LDA predicts that Pb2CdSnTe4 (space group #160) ([0001] axis strained uniaxially by +2%) has a lowest zone-centre optic mode frequency (negative when imaginary) of 35.92 cm^-1.